- ZrGeO4 (I41/a): r2SCANh calculated widest gap near the Fermi level 5.589 eV, calculated gap between filled and empty levels 5.589 eV
- Al2SrS4 (Cccm), Sn_Al center, 1 of 12 replaced: AM05 (remark: doubtful: it includes the strain energy of another functional's geometry) substitution energy 2.8 eV
- GaBiTeO6(11-20) surface (P312), 7.8 Å thick film: r2SCAN electron affinity 4.9 eV
- GaAl2P2Sb (Cm): r2SCAN (remark: doubtful) hole mass (harmonic mean over directions) 0.392 m_e
- SnTe3(100) surface (P4/nmm), 11.0 Å thick film: r2SCAN work function 4.5 eV
- BaPdZn2 (Cmcm), (001) surface, 11.3 Å film: r2SCAN surface energy 0.7 J/m2
- Pt3RhCa2 (R-3m), H_i^0 center, 24 atoms per supercell: r2SCAN largest shift of a host atom 0.099 Å
- AlSiP (P3m1), Hg_Al center (next to 3 P and 1 Si), 1 of 18 replaced: r2SCAN substitution energy 2.4 eV
- CuCa2O2Cl2(100) surface (I4/mmm), 5.7 Å thick film: HSEsol (remark: doubtful: it includes the strain energy of another functional's geometry) surface energy 1.0 J/m2
- GaTi3(100) surface (Pmmn), 9.2 Å thick film: HISS density of states within about 0.2 eV of the Fermi level 0.532 states/eV per atom
- L12 Ru3Nb(311) surface, 4.6 Å thick film: LDA density of states within about 0.2 eV of the Fermi level 1.318 states/eV per atom
- MgSc2Ni (P4/mmm), (110) surface, 4.5 Å film: r2SCAN mean distance to the nearest neighbour 2.601 Å, distance between the film's outermost nuclei 2.297 Å, shortest distance between two atoms 2.455 Å
- Ru3NiIr12 (Immm): PET-OMat-S (machine-learned potential) transverse speed of sound in a polycrystal 3.204 km/s, elastic Debye temperature 437.1 K
- Mg2Ba2Sb2O (P63/mmc), V_Mg^0 center, 42-atom cell, μ_i = μ_i(pure element): WC (remark: doubtful: it includes the strain energy of another functional's geometry) formation energy 3.1 eV
- Ni3V(100) surface (Pmmn), 8.1 Å thick film: HSE12s calculated band gap 0.0 eV
- ZnCsBr3(001) surface (C2/m), 5.8 Å thick film: HSEsol calculated smallest direct gap 5.437 eV
- MoAsP (P1): PBEsol volume 16 Å³/atom
- ordered Hf0.5Ti0.5Pd2Al(11-20) surface (P-6m2), 8.4 Å thick film: HISS work function 4.5 eV
- ordered Cd0.625Zn0.375S0.875Se0.125 (P3m1), I_S center (site 5 of 7), 1 of 21 replaced: HSE06 (remark: doubtful: it includes the strain energy of another functional's geometry) substitution energy 1.9 eV
- ordered CdS0.5Se0.5 (Cm), Li_i^0 center, 32-atom cell, μ_i = μ_i(pure element): r2SCAN+SOC (remark: doubtful: it includes the strain energy of another functional's geometry) formation energy -0.1 eV
- Si11C (P3m1), As substituting for Si (site 4 of 11), 2.27% As: BEEF-vdW density of states within about 0.4 eV of the Fermi level 0.106 states/eV per atom
- VSeSH (Pm): r2SCAN+D3(BJ) hole mass (harmonic mean over directions) 1.864 m_e, median energy of the optical transitions 3.598 eV, energy of mixing from VSe2H and VS2H in the R3m structure -0.747 meV/atom
- BiIn2Sb3 (P-6m2): LDA formation energy 0.1 eV/atom
- MoNb5(110) surface (P4/mmm), 6.9 Å thick film: r2SCAN density of states within about 0.2 eV of the Fermi level 1.042 states/eV per atom